DFT results

At the HISS level, interstitial O in cubic Y2O3 (Ia-3) (net spin 0 μB at charge +2 and 1 μB at charge +1) (remark: the carrier changes its orbital on the way; one vibration describes it poorly; the host also self-traps holes; such barriers missed their lab check, and real ones can be far lower) shows a hole capture barrier Eb (classical, CCD, initial charge state q = +1) of 1.83 eV.